Calculated properties

With r2SCAN meta-GGA, we obtain for a periodically ordered alloy containing 1 Cu_Mo per 16 Mo lattice sites in Mo (Im-3m, no. 229) (neutral Mo15Cu supercell, space group Pm-3m, uniaxial tension along [100], transverse stresses relaxed) a true tensile stress at 12.5% strain of 25.1 GPa, a true tensile stress at 13.8% strain of 24.7 GPa and a true tensile stress at 15% strain of 23.9 GPa.
Calculations on RuSi (Pm-3m, no. 221) (under [221] uniaxial tensile stress) with RPBE (remark: past the first instability in r2SCAN) yield a true tensile stress at 22.5% strain of 19.4 GPa, a true tensile stress at 25% strain of 19.5 GPa, a true tensile stress at 27.5% strain of 19.5 GPa, a true tensile stress at 30% strain of 19.5 GPa, a true tensile stress at 32.5% strain of 19.4 GPa and a true tensile stress at 35% strain of 19.2 GPa.
Calculations on TiB2 (P6/mmm, no. 191) (AlB2 structure, under uniaxial tensile stress along [0001]) with r2SCAN meta-GGA yield a true tensile stress at 1% strain of 4.32 GPa, a true tensile stress at 2.5% strain of 10.5 GPa, a true tensile stress at 5% strain of 20.0 GPa, a true tensile stress at 7.5% strain of 28.6 GPa, a true tensile stress at 10% strain of 36.1 GPa and a true tensile stress at 12.5% strain of 42.5 GPa.
Calculations on MgAl2O4 (Fd-3m, no. 227) (spinel, [100] tension, all other stress components relaxed) with GGA-PBEsol yield a true tensile stress at 1% strain of 1.59 GPa, a true tensile stress at 2.5% strain of 4.06 GPa, a true tensile stress at 5% strain of 8.29 GPa, a true tensile stress at 7.5% strain of 12.5 GPa, a true tensile stress at 10% strain of 16.2 GPa and a true tensile stress at 12.5% strain of 19.4 GPa.
Calculations on NiSi2 (Fm-3m) (fluorite-type structure, in tension along [100], other stresses relaxed) with r2SCAN meta-GGA (remark: past the first instability in r2SCAN) yield a true tensile stress at 55% strain of 31.8 GPa, a true tensile stress at 57.5% strain of 32.1 GPa, a true tensile stress at 60% strain of 32.4 GPa, a true tensile stress at 62.5% strain of 32.4 GPa, a true tensile stress at 65% strain of 32.4 GPa and a true tensile stress at 67.5% strain of 32.1 GPa.
Calculations on ZnS (P63mc) (wurtzite structure, in tension along [2-1-10], other stresses relaxed) with r2SCAN meta-GGA yield a true tensile stress at 1% strain of 0.94 GPa, a true tensile stress at 2.5% strain of 2.29 GPa, a true tensile stress at 5% strain of 4.36 GPa, a true tensile stress at 7.5% strain of 6.15 GPa, a true tensile stress at 10% strain of 7.69 GPa and a true tensile stress at 12.5% strain of 8.97 GPa.
Calculations on an ordered alloy with Mg on 1 of 16 W sites in W (Im-3m) (neutral W15Mg cell of symmetry Pm-3m, in tension along [100], other stresses relaxed) with GGA-PBEsol yield a true tensile stress at 15% strain of 26.0 GPa and a true tensile stress at 17.5% strain of 25.1 GPa.
With GGA-PBEsol, we obtain for AlAs (F-43m) (under a constant hydrostatic pressure of 4 GPa, in tension along [100], other stresses relaxed, stress and strain counted from the hydrostatic state) (remark: past the first instability in r2SCAN) a true tensile stress at 27.5% strain of 24.1 GPa, a true tensile stress at 29% strain of 24.4 GPa, a true tensile stress at 30% strain of 24.3 GPa, a true tensile stress at 31.2% strain of 23.7 GPa and a true tensile stress at 32.5% strain of 22.9 GPa.
Calculations on ZrN (Fm-3m, no. 225) (uniaxial tension along [111] superimposed on a constant hydrostatic tensile stress of 2 GPa, other stress components relaxed, stress and strain relative to the hydrostatic state) with r2SCAN meta-GGA yield a true tensile stress at 15% strain of 46.7 GPa and a true tensile stress at 17.5% strain of 53.6 GPa.
Calculations on CdSe (P63mc, no. 186) (B4 structure, tensile axis ∥ [2-1-10], uniaxial stress state) with r2SCAN meta-GGA yield a true tensile stress at 23.1% strain of 4.97 GPa.
Calculations on BAs (F-43m, no. 216) (under [211] uniaxial tensile stress) with RPBE yield a true tensile stress at 1% strain of 2.80 GPa, a true tensile stress at 2.5% strain of 6.78 GPa, a true tensile stress at 5% strain of 12.7 GPa, a true tensile stress at 7.5% strain of 17.8 GPa, a true tensile stress at 10% strain of 21.8 GPa and a true tensile stress at 12.5% strain of 24.7 GPa.
With r2SCAN meta-GGA, we obtain for CoSi2 (Fm-3m) (fluorite-type structure, in tension along [211], other stresses relaxed) (remark: past the first instability in r2SCAN) a true tensile stress at 17.5% strain of 26.3 GPa, a true tensile stress at 20% strain of 29.6 GPa, a true tensile stress at 22.5% strain of 31.9 GPa, a true tensile stress at 25% strain of 32.6 GPa, a true tensile stress at 26.2% strain of 32.2 GPa and a true tensile stress at 27.5% strain of 29.8 GPa.